DFT results

Q: What does HSE06 give for PbGe8Si3 (P3m1)?
A: The bulk modulus is 70 GPa.

Q: What does PET-OMat-S (machine-learned potential) give for Gd3RbTl2S6 (#12)?
A: The bulk modulus is 43 GPa.

Task: estimate the PBEsol result for Ag2InBiCl6 (#146).
Answer: bulk modulus 29 GPa

Task: estimate the SevenNet-l3i5 (machine-learned potential) result for MgZn5Se4Te2 (#157).
Answer: bulk modulus 50 GPa

Task: estimate the PBEsol result for Ti2V2W3 (#166).
Answer: bulk modulus 220 GPa

Task: estimate the PBEsol result for Pb5CdSe3Te3 (#156).
Answer: bulk modulus 51 GPa

Task: estimate the PBEsol result for Y2Zn2AsSbO2 (P4mm).
Answer: bulk modulus 78 GPa

Q: What does PBEsol give for Cs2SrCaBr6 (#225)?
A: The bulk modulus is 21 GPa.

Q: What does SevenNet-l3i5 (machine-learned potential) give for Sc3Se2P2 (#12)?
A: The bulk modulus is 60 GPa.

Task: estimate the PBEsol result for MgTiRhTl (#216).
Answer: bulk modulus 128 GPa

Task: estimate the PET-OMAD-S (machine-learned potential) result for Cd4MgSeTe4 (I-4m2).
Answer: bulk modulus 40 GPa

Q: What does PET-OMAD-S (machine-learned potential) give for Mg2BeHgZn2S6 (#5)?
A: The bulk modulus is 68 GPa.